DFT-r2SCAN predicts that Mg3ZnSi2 (space group Pn-3m) has a calculated density of 2.680 g/cm³, a mean nearest-neighbour (NN) spacing of 2.694 angstrom, an a-axis lattice constant of 6.223 angstrom, an avg. distance from Mg to its 4 NNs of 2.694 angstrom and an avg. distance from Zn to its 4 NNs of 2.694 angstrom.

r2SCAN+D3(BJ) predicts that As4S5 (space group P21) has an average distance from the As site to its first coordination shell of 2.370 angstrom.

DFT-PBEsol gives half-Heusler TiNiGe (space group F-43m) a bulk modulus of 161 GPa.

DFT-HSE06 gives 3C-SiC (space group F-43m) (+1% biaxial strain in the (111) plane) a calculated lowest direct bandgap of 5.679 eV. Experimentally, unstrained SiC (cubic, F-43m) has a smallest direct gap of 6.0 eV (300 K).